DFT results

Q: What does r²SCAN give for Sc5 Si4 (space group C2/m, No. 12)?
A: The average Si-site bond length (12 nearest neighbors) is 3.041 Å.

Task: estimate the r²SCAN result for Mo2 Nb1 Pt2 Si6 (space group Cm, No. 8).
Answer: average Si-site bond length (12 nearest neighbors) 2.780 Å

Task: estimate the r²SCAN result for Si3 Ta2 (space group C2/m, No. 12).
Answer: average Si-site bond length (12 nearest neighbors) 2.780 Å